NaAgZnSiTe$_4$ (I$\bar{4}$) / HSE / lowest ω$_{opt}$(Γ) (< 0 if imaginary) 26.14 cm-1
BaRuIrAs2 (I-4m2) / GGA-PBEsol / lowest ω$_{opt}$(Γ) (< 0 if imaginary) 77.30 cm-1 / phonon contribution to the basal-plane electrical resistivity at room temperature 40.68 μΩ cm / phonon-limited electrical resistivity ρ$_c$ at room temperature 65.80 μΩ cm / electron-phonon interaction constant lambda 0.428 / electron MFP at room temperature 4.434 nm
2H-WSe2 (P63/mmc) / PET-OMAD-S+D3(BJ) (machine-learned potential) / lowest ω$_{opt}$(Γ) (< 0 if imaginary) 29.10 cm-1
CsRbHOCl (P1), biaxially strained by +0.75% in the (001) plane / HISS / lowest ω$_{opt}$(Γ) (< 0 if imaginary) 34.93 cm-1
BaSrZn$_2$O$_2$S$_2$ (P3m1) / r²SCAN / lowest ω$_{opt}$(Γ) (< 0 if imaginary) 55.42 cm-1 / one-third of the trace of the high-frequency dielectric tensor 4.498 / n$_∞$ (orientational average) 2.121 / extraordinary minus ordinary refractive index -0.189
H$_4$SnP$_2$F$_2$ (C2/m) / rVV10 / lowest ω$_{opt}$(Γ) (< 0 if imaginary) 42.79 cm-1
Na4RaP2 (R-3m), -3% uniaxial strain along [1-100], other dimensions held / PET-MAD-S 1.6+D3(BJ) (machine-learned potential) / lowest ω$_{opt}$(Γ) (< 0 if imaginary) 43.39 cm-1
Ta$_5$Cr (P4/mmm) / GGA-PBEsol / lowest ω$_{opt}$(Γ) (< 0 if imaginary) 46.44 cm-1
Cd$_5$SSe$_3$Te (R3m), uniaxial [11$\bar{2}$0] strain of -1.2% / r²SCAN / lowest ω$_{opt}$(Γ) (< 0 if imaginary) 21.41 cm-1
ScAl2N3 (P3m1), at 8 GPa / r²SCAN / lowest ω$_{opt}$(Γ) (< 0 if imaginary) 114.7 cm-1 / average κ$_L$ at room temperature 93.88 W/m-K / phonon thermal conductivity κ$_{ph}$ in the plane normal to c at room temperature 120.8 W/m-K / lattice thermal conductivity κ$_L$ along c at room temperature 40.10 W/m-K / isotropic average of the lattice thermal conductivity tensor at room temperature in the absence of isotopic disorder 93.97 W/m-K
Y$_2$AgGe (Amm2) / r²SCAN / lowest ω$_{opt}$(Γ) (< 0 if imaginary) 89.45 cm-1
rhombohedral BaBiO3 (R-3), -0.8% uniaxial strain along [0001] / PET-OMat-S (machine-learned potential) / lowest ω$_{opt}$(Γ) (< 0 if imaginary) -32.83 cm-1
InSb-I, uniaxial [110] strain of -1% / r²SCAN / lowest ω$_{opt}$(Γ) (< 0 if imaginary) 174.2 cm-1 / average κ$_L$ at room temperature 16.20 W/m-K / isotropic average of the lattice thermal conductivity tensor at room temperature in the absence of isotopic disorder 16.31 W/m-K; vs measured: InSb (F-43m): thermal conductivity 18 W/(m K) (1e+17 carriers per cm³, 273 K, n-type)
Zr6BSi2 (P-62m) / MACE-MPA-0 (machine-learned potential) / lowest ω$_{opt}$(Γ) (< 0 if imaginary) 96.68 cm-1
BaLa2Se4 (Fd-3m) / r²SCAN / lowest ω$_{opt}$(Γ) (< 0 if imaginary) 38.37 cm-1 / one-third of the trace of the high-frequency dielectric tensor 4.863 / n$_∞$ (orientational average) 2.205 / extraordinary minus ordinary refractive index 0.000
SrCaMgTe$_3$ (C2/c) / PET-OMat-S (machine-learned potential) / lowest ω$_{opt}$(Γ) (< 0 if imaginary) -72.90 cm-1